DFT results

ScZr₃Be₂B₆ (P6/mmm) | r2SCAN meta-GGA | bulk modulus 193 GPa
CuTa₂O₆ (copper(II) tantalate) (C2/m) | r²SCAN+U, with HSE06's ε∞ | highest vibration at Γ, with the longitudinal shift 788 cm⁻¹